Simulation summary

HSE06@PBE gives monoclinic ordered Ge$_{0.5}$Si$_{0.5}$O$_{2}$(010) surface (Cc) (slab thickness = 13.3 Å) an ionization potential (IP) of 8.85 eV.